Calculated properties

Al12Pt7La2 [P-6, #174] | RPBE (remark: +2.54 eV on another face) | ΔE(*C) − ΔE(*CH3) (GGA-RPBE) 1.91 eV
Al2Ba2Li15 [R-3m, #166] | r2SCAN+rVV10 | ΔH_f -0.03 eV per atom
SrAs2O6 [P-31m, #162] | r2SCAN | atomic volume 12.5 Å³/atom
Ti3BiTe [P4/nmm] | r2SCAN | mass density 6.85 g/cm³ | formation energy ΔE_cp relative to the most competing phases 111 meV per atom | atomization energy per atom 4.10 eV per atom | electronic density of states at the Fermi level N(E_F) 0.69 per eV per atom
V3TiF4 [Pm-3m, #221], spin-unpolarized | r2SCAN | atomic volume 11.3 Å³/atom
TiSiO4 [F-43m, #216] | DD-r2SCANH | offset of the lowest direct gap above the band gap computed with DD-r²SCANH 0.27 eV
ordered CdTe0.75Se0.25 [I-42m, #121] | r2SCAN+rVV10 | incompressibility 45 GPa
Au15Ag20Ti [Pmm2, #25], dilute Ti dopant | PBEsol (remark: with the Ti on Ag) | dissolution energy of the dopant -0.41 eV | dissolution energy per dopant atom at saturation 0.86 eV | change in supercell volume induced by a single dopant atom -0.6 Å3 | vacancy–solute binding energy E_b 0.03 eV
Tm3Y2Pt4 [P21/c] | r2SCAN | incompressibility 102 GPa
ZnNi2Sb [Fm-3m, #225], (110)-oriented surface | r2SCAN (remark: on (110), N next to Zn, H to Ni and Zn) | r2SCAN final-state (FS) energy of NH3 split into neighbouring adsorbates 0.09 eV
Au3Nb [Pmmn, #59], (001)-oriented surface | r2SCAN | surface energy γ 1.37 J/m2
AlGaCo [Pmmm, #47] | r2SCAN, from the Fermi surface | average plasma frequency ω_p 5.88 eV
Ga4Ce [Imma, #74] | r2SCAN | atomic volume 19.7 Å³/atom
C15 Ir2Ca [Fd-3m, #227], (111)-oriented surface | the study of adsorption in BEEF-vdW (on RPBE's structures) | BEEF-vdW ensemble uncertainty in the O adsorption energy 0.19 eV | standard deviation σ_BEEF of the binding energy of adsorbed CO 0.11 eV | BEEF-vdW error estimate for the adsorption energy of O relative to that of CO 0.22 eV
Cu2ZrSeS2 [C2/m] | r2SCAN | electronic contribution to the dielectric constant from r2SCAN 9.43
scheelite-type HfGeO4 | r2SCAN | effective electron mass m_n* in the direction of lowest mass 0.68 m0 | m*_e along the heaviest axis 2.21 m0 | splitting between the lowest and next conduction bands at the conduction band minimum 0.80 eV | minimum interband spacing to the next-higher band over near-edge electron states 0.63 eV | energy separation between the CBM and the opposite-spin conduction band edge 0.00 eV | hole effective mass in the lightest direction 2.29 m0